DFT results

## wurtzite Al0.75Sc0.25N with Ge on 12.5% of the cation sites and compensating vacancies on 4.17% of the cation sites, stress-free, one quasi-random Al28Sc12Ge6N48 cell, single domain
DFT-r2SCAN results
remark: not checked against measurements
piezoelectric tensor element e33: 2.15 C/m²
piezoelectric tensor element e31: -0.45 C/m²
piezoelectric tensor element e15: -0.25 C/m²
e31,f piezoelectric coefficient of a substrate-clamped film: -1.39 C/m²

## β-Si<sub>3</sub>N<sub>4</sub> (0001) with surface densities of 6.0 nm⁻² for NH<sub>2</sub> and 6.0 nm⁻² for NH, C atom (in C9H24HfN3; bonded to 3 H and N; C-N 1.46 Å; one of 2 alike) of the adsorbed product of the step N-H* + Hf(NEtMe)4 → N-Hf(NEtMe)3* + HNEtMe, adsorbed at a surface density of 0.67 × 10¹⁴ per cm²
HSE06 ΔSCF on r2SCAN+rVV10 geometries results
remark: not checked against measurements; the product may have lower forms
C 1s binding energy shift vs. C bound to 3 H and N in gaseous TEMAH: -1.60 eV

## orthorhombic YNi<sub>4</sub>Si in Cmmm, #65, cell chosen so that a < b
DFT-r2SCAN results
remark: not checked against measurements
total Fermi surface area, summed over both spins: 27.3 Å⁻²
⟨v<sub>F</sub>⟩: 4.47 ×10⁵ m/s
density of states at the Fermi level: 0.576 states/(eV atom)

## vacuum-separated HfO<sub>2</sub> (111) slab containing 8 cation planes and constructed from the non-centrosymmetric orthorhombic structure (space group Pca2_1), polar axis ∥ c, H<sub>2</sub>O adsorbed on both sides (4 per side per 45 Å² cell), the positive side losing 1 H⁺ per cell to the negative side
one-shot HSE06 on r2SCAN+rVV10 orbitals and geometries results
remark: not checked against measurements; some molecules are loosely bound and turn easily; sensitive to the arrangement of H; the k-mesh can miss a band edge
E<sub>vac</sub> − E<sub>CBM</sub>(bulk) at the positive polar face: 0.85 eV
χ (bulk CBM, P⁻ surface): -0.34 eV

## Rh atom adsorbed on the mixed Rh–Si termination of MnP-type RhSi(101), terminating atoms displaced, lowest energy found at the periodicity of the truncated bulk
r2SCAN + transition-state theory with r2SCAN vibrations results
remark: this method missed its lab check on pure metals' adatoms; uses lower magnetic states in which it wasn't relaxed
log10 of the defect diffusivity along [010] in cm²/s at 300 °C: -13.7
log10(δD_s / cm³ s⁻¹) at 100 °C along [010], stoichiometric crystal: -43.4
log10(δD_s / cm³ s⁻¹) at 300 °C along [010], stoichiometric crystal: -31.7
log10(δD_s / cm³ s⁻¹) at 400 °C along [010], stoichiometric crystal: -28.5

## SiMe4 adsorbed on bare α-quartz SiO2(0001), closed by siloxane bridges, undissociated, 0.70 molecules/nm²
ωB97M-V//r2SCAN+rVV10 results
remark: not checked against measurements
adsorption energy, negative when adsorption is favourable: -0.34 eV

## N vacancy near the Si<sub>3</sub>N<sub>4</sub>/polar-Al<sub>0.25</sub>Ga<sub>0.75</sub>N interfaces, 5.8 Å deep in Al<sub>0.25</sub>Ga<sub>0.75</sub>N from interface 2, the N-polar (000-1) face of Al<sub>0.25</sub>Ga<sub>0.75</sub>N in contact with Si<sub>3</sub>N<sub>4</sub>, coordinated by 2 Al and 2 Ga
DFT-HSE06 results
remark: one site in one model
total spin magnetic moment (q = +3): 0.00 Bohr magnetons
shortest Ga···Ga separation across the vacancy, charge state +3: 3.89 angstrom

## orthorhombic CoB in Pnma, #62, crystal structure from r²SCAN, cell edges b, c, a in order of increasing length
DFT-PBEsol results
remark: it has a gap, or nearly one, in some functional, so may be no metal
resistivity–mean free path product for transport along a, constant-λ approximation: 123 ×10⁻¹⁶ Ω m²
ρλ along the b axis at constant λ: 121 ×10⁻¹⁶ Ω m²
ρλ along the c axis at constant λ: 126 ×10⁻¹⁶ Ω m²
ρ×λ figure of merit (constant mean free path, from the isotropic average of the conductivity tensor): 123 ×10⁻¹⁶ Ω m²

## the reaction SiC* → C* + Si* on Al-terminated Al3Ta(110)
RPBE//rev-vdW-DF2 results
remark: not checked against measurements
energy of reaction with all species adsorbed separately: 1.28 eV

## the transition state of the gas-phase silylation ZrCl4 + SiHCl3 → Zr(SiCl3)Cl3 + HCl, singlet path
ωB97X-D3(BJ) results
breaking Zr–Cl bond length: 2.64 angstrom
Zr-Cl Mayer bond order (breaking bond): 0.50
breaking H–Si bond length: 1.97 angstrom
H-Si Mayer bond order (breaking bond): 0.23
length of the forming Zr–Si bond: 2.80 angstrom
Mayer bond order of the forming Zr-Si bond: 0.52

## cubic BAs in F-43m, interstitial H, charge -1, no free-carrier scattering
HSE06 (partly with r2SCAN force constants) + T-matrix and Boltzmann transport results
remark: the same calculation in r2SCAN missed its lab check on dopants that give free carriers; from a small supercell, whose images affect the defect strongly
defect concentration for a 10% reduction in lattice thermal conductivity at 300 K: 7.6e+17 cm⁻³
defect concentration for a 50% reduction in lattice thermal conductivity at 300 K: 7.8e+18 cm⁻³

## arsenic-doped Si<sub>3</sub>Ge (P-4m2) containing 1.9×10²⁰ cm⁻³ of substitutional As_Ge (1.56% of that sublattice), ordered alloy supercell, periodic charge-neutral doping, pristine r2SCAN lattice constants, SOC not included
LAK on r2SCAN geometries results
remark: not checked against measurements
host-core-aligned shift of the valence band maximum (VBM) with doping: -0.011 eV
VBM spectral weight: 99 %
percentage contribution of arsenic to the valence band maximum (VBM): 0.2 %
CBM energy of the doped crystal relative to the pristine CBM, after alignment at the host cores: -0.046 eV
unfolded weight at the conduction band edge E<sub>c</sub>: 96 %
fraction of the conduction band edge state on arsenic: 2.6 %